DFT results

Fe7Al8 in Cmmm / r2SCAN / maximum on-site magnetic moment 2.32 μB / magnetic polarization J 0.08 T / abs((N_↑ − N_↓)/(N_↑ + N_↓)) at EF 5 %
Ge5Te3 in R-3m, No. 166 / r2SCAN+rVV10 / heat of formation 0.11 eV per atom
KTmAgO2 in P21/m / r2SCAN / heat of formation -2.40 eV per atom
copper titanium oxide (Cu2Ti2O5) in C2/m, No. 12 / r2SCAN / average volume per atom 11.8 Å³/atom
copper germanide (CuGe3) in Cmmm, No. 65 / r2SCAN / average volume per atom 19.7 Å³/atom
strontium platinum carbide (Sr3PtC2) in R-3m, No. 166 / r2SCAN / mass per unit volume 6.20 g/cm³ / atomization energy per atom 4.27 eV per atom
indium titanium nitride (InTiN2) in P3, No. 143 / r2SCAN / heat of formation -0.97 eV per atom
francium potassium antimonide (Fr2KSb) in P6_3/mmc, No. 194 / r2SCAN+rVV10 / heat of formation -0.52 eV per atom
Cs2Ag2HgAs2 in C2/m / r2SCAN+rVV10 / heat of formation -0.33 eV per atom
Sr2BC5 in C2, No. 5 / r2SCAN+rVV10 / mass per unit volume 3.14 g/cm³ / decomposition energy (negative if stable) 32 meV per atom / atomization energy per atom 6.29 eV per atom / density of states at the Fermi level 0.10 per eV per atom
GeW2O7 in C2, No. 5 / r2SCAN+U+rVV10 / mass per unit volume 8.59 g/cm³ / decomposition energy (negative if stable) 62 meV per atom
titanium manganese nickel germanide (Ti2MnNiGe2) in Pmn2_1, No. 31 / r2SCAN+rVV10 / calculated E_gap 0.00 eV